DFT results

| crystal | symmetry | case | method | remark | density of states within about 0.4 eV of the Fermi level [states/eV per atom] |
|---|---|---|---|---|---|
| hexagonal Ir₆MoV | P6̄m2 | Vac_Ir⁰ center (site 1 of 2), 24-atom simulation cell | DFT (PBEsol) | - | 0.576 |
| monoclinic Pt₂SSe₂Te | Pm | - | MS0 | - | 0.230 |
| tetragonal In₂Ir₅Sn₅ | I4mm | V_Sn⁰ center (site 1 of 2), 36-atom simulation cell | r²SCAN+SOC | doubtful: the average over energy may be far from the value at the Fermi level itself, and can even change the other way | 0.402 |
| Ca2LaZn2Ga2 | R-3m | - | r2SCAN meta-GGA | - | 0.493 |
| orthorhombic GaLa₂Ni₂ | Cmmm | V_La⁰ center, 30-atom simulation cell | HSE06 hybrid DFT | - | 0.553 |
| cubic Al₄ScTa | F4̄3m | V_Sc⁰ center, 24-atom simulation cell | r2SCAN meta-GGA | - | 0.397 |
| tetragonal Br₅ClCs₂Ta | I4mm | S_Cl center, on 1 of 4 sublattice sites | DFT (PBEsol) | - | 0.652 |
| orthorhombic HfNbO₈Ti₂ | Pmm2 | V_O⁰ center (site 6 of 8), 24-atom simulation cell | r2SCAN meta-GGA | - | 0.403 |
| HfPtGe | P31m | neutral Ge vacancy (next to 3 Hf and 6 Pt), 27-atom cell | HSE06 hybrid DFT | - | 0.287 |
| 1T-NbS₂ | P3̄m1 | C_S center, 12.5% C doping | DFT-LDA | - | 0.372 |
| trigonal As₃In₈N₅ | P3m1 | Sn_In center (site 2 of 8), on 1 of 24 sublattice sites | DFT (PBEsol) | - | 0.153 |
| cubic Nb₃Ni | Pm3̄n | - | HSE06 hybrid DFT | - | 0.860 |
| rhombohedral Ba₃BiO | R3̄m | Sb_Bi center, on 1 of 7 sublattice sites | optB88-vdW | - | 0.497 |
| tetragonal Ag₂BaMg₆ | P4/mmm | - | r2SCAN meta-GGA | - | 0.457 |
| hexagonal Mo₅N₈V₃ | P6̄m2 | Ti_V center (site 1 of 2), 11.1% Ti doping | HSE06 hybrid DFT | - | 0.324 |
| cubic InIrY₄ | F4̄3m | Pd_Ir center, on 1 of 4 sublattice sites | DFT (PBEsol) | - | 0.856 |
| tetragonal La₄Sr | I4/mmm | Ta_Sr center, on 1 of 5 sublattice sites | DFT (PBEsol) | - | 1.494 |
| Sr2PtNSb | P4/mmm | neutral N vacancy, 30-atom cell | DFT (PBEsol) | - | 0.404 |
| Au5Sn | R32 | Mo substituting for Sn, 1 in 4 | HSE06 hybrid DFT | doubtful: a missing or small moment may come from starting with too little spin, or none | 0.329 |
| trigonal CaCu₂P₂Sr | P3̄m1 | V_Cu⁰ center, 24-atom simulation cell | DFT (PBEsol) | - | 0.174 |
| CaNi2SiAs | I4mm | neutral Ni vacancy, 25-atom cell | DFT-LDA | - | 0.603 |
| Bi2Te3-type In₂Te₃ | - | Zr_In center, on 1 of 14 sublattice sites | rVV10 | - | 0.382 |
| tetragonal Hf₅Si₄ | P4₁2₁2 | Ta_Hf center (6-fold site), on 1 of 20 sublattice sites | optPBE-vdW | - | 0.486 |
| monoclinic Pd₃PtTe₈ | C2/m | Pt_Pd⁰ center (site 2 of 2), 36-atom simulation cell | r2SCAN meta-GGA | - | 0.419 |